Computed values

Calculations on the (133) surface plane of Au2 Cu1 Zr6 [Fmmm] with PBEsol yield a vacuum work function of 3.92 eV.
Calculations on the (10-13) surface plane of N1 O2 Ta1 Ti2 [P3121] with r²SCAN yield a vacuum work function of 3.67 eV.
Calculations on the (11-20) surface plane of Cu6 Si1 [R-3m] with r²SCAN yield a vacuum work function of 4.95 eV.
Calculations on the (010) surface plane of Ni1 Pt1 W1 [Ama2] (spin-unpolarized) with r²SCAN yield a vacuum work function of 5.19 eV.
With r2SCAN+rVV10, we obtain for the (001) surface plane of As2 Ba1 Ir2 [I4/mmm] a vacuum work function of 1.75 eV.
With r²SCAN, we obtain for the (0001) surface plane of Ga1 Pd3 [P63/mmc] a vacuum work function of 4.88 eV.
Calculations on the (01-12) surface plane of Lu1 Sb2 Sc1 [P-3m1] with r2SCAN+rVV10 yield a vacuum work function of 4.09 eV.
Calculations on the (001) surface plane of Bi2 Hf2 Na1 Ta4 [Pmmm] with r²SCAN yield a vacuum work function of 2.74 eV.